Simulation summary

With r2SCAN meta-GGA, we obtain for Ti5Al2C3 MAX phase a net spin moment of 0.00 Bohr magnetons per atom. With r2SCAN meta-GGA, we obtain for tetragonal calcium ruthenium silicide (CaRu2Si2) (I4/mmm) a net spin moment of 0.00 Bohr magnetons per atom. Calculations on CaPt2Si2 (I4/mmm) with GGA-PBEsol yield a net spin moment of 0.00 Bohr magnetons per atom. With r2SCAN+U, we obtain for spinel CoCr2O4 (Fd-3m) a net spin moment of 0.43 Bohr magnetons per atom. When it is measured, the saturation moment per atom is 0.0257 μB (spinel, 0 K).